DFT results

## amorphous In-Ga-Zn-O (In:Ga:Zn = 4:1:1)
r2SCAN meta-GGA results
remark: a learned potential made the glass
share of Zn atoms with coordination number 3: 4 %
share of Zn atoms with coordination number 4: 63 %
share of Zn atoms with coordination number 5: 31 %
share of Zn atoms with coordination number 6: 2 %